First-principles data

Crystal & Space group & Functional & Result \\
\hline
BaPd6Ga12 & R-3m & r2SCAN & interband ε2 at 0.5 eV 95; interband ε2 at 0.75 eV 65; interband ε2 at 1 eV 51; interband ε2 at 1.25 eV 40; interband ε2 at 1.5 eV 38; interband ε2 at 2 eV 25 \\
CrFe2 & P-3m1 & r2SCAN & interband ε2 at 3 eV 29; interband ε2 at 5 eV 7.7 \\